{"formula": "Ga DB (N_3 back-bonds) with added Cl, SiO₂ on polar GaN, near-interface", "case": "interface 1 (SiO₂ on Ga-polar GaN(0001)), 0.6 Å into the GaN", "xc": "r2SCAN", "remark": "one site in one model; one charge is only metastable; a lower structure may be missing; the passivant also bonds to other atoms; the same calculation in HSE06 missed its lab check", "(+2/+1) charge transition level above the VBM of GaN [eV]": -0.74}
{"formula": "near-interface N vacancy complexed with 2 H atoms at Al₂SiO₅/GaN(0001)", "case": "interface 1 (Al₂SiO₅ on Ga-polar GaN(0001)), 1.5 Å into the GaN", "xc": "HISS", "remark": "one site in one model; its depth differs with its charge; the same calculation in HSE06 missed its lab check", "(+1/-1) charge transition level above the VBM of GaN [eV]": 3.60}